Simulation summary

transition-state theory on ωB97M-V//r2SCAN+rVV10 predicts that the reaction O-H* + HfCpCl3 → O-Hf(C5H5)Cl2* + HCl (HfCpCl3 = trichloro(cyclopentadienyl)hafnium) at a full inhibitor layer of aniline (bound by aniline + OH* → C6H6N* + H2O; 4.2 per nm²), less one molecule per cell, on amorphous HfO2 with 6.7 OH/nm² (10 Pa gas pressure, 1.19 nm² cell) (remark: not checked against measurements; from a constrained structure, not a true saddle; one patch of a glass that a learned potential made; the true top may be higher; with estimated vibrations) has a lg(k/s⁻¹) for the reaction starting from the adsorbed state, 250 °C of 1.4.
transition-state theory on optB88-vdW//r2SCAN+rVV10 gives the reaction O-H* + SiH2I2 → O-SiHI2* + H2 at a full inhibitor layer of (dimethylamino)trimethylsilane (bound by SiMe3(NMe2) + H* → SiC3H9* + C2H7N; 2.8 per nm²), less one molecule per cell, on amorphous SiO2 with 4.1 OH per nm² (1.45 nm² cell, gas at 10 Pa) (remark: not checked against measurements; a higher saddle may lie on the way; an unconfirmed saddle; one patch of a glass that a learned potential made; the slab has a lower form; with estimated vibrations) a lg(k/s⁻¹) for the reaction starting from the adsorbed state, 400 °C of -1.5.